BaSr3H4P4 [Imm2] was studied in MS-PBEl, where its hole effective mass m_h* harmonically averaged over directions equals 0.544 m₀.

monoclinic In2Al3GaAs4Sb2 [Cm] was studied in r2SCAN (remark: doubtful: the gap is so narrow that the bands may be inverted), where its hole effective mass m_h* harmonically averaged over directions equals 0.132 m₀.

Within vdW-DF-cx, triclinic Sr2TlInBrCl5 [P1] is found to have a hole effective mass m_h* harmonically averaged over directions of 3.362 m₀ and an alloy formation enthalpy from the R3 parent compounds Sr2TlInBr6 and Sr2TlInCl6 of 0.238 meV per atom.

cubic KLaSi2O6 [Fm-3m] was studied in r2SCAN+D3(BJ) (remark: doubtful), where its hole effective mass m_h* harmonically averaged over directions equals 0.994 m₀.